DFT results

Formula	Symmetry	Theory	Local magnetic moment on Mn [Bohr magnetons]	Local magnetic moment on Cl [Bohr magnetons]
Mn3Br7Cl	P3m1	r²SCAN+U+rVV10	4.25	0.10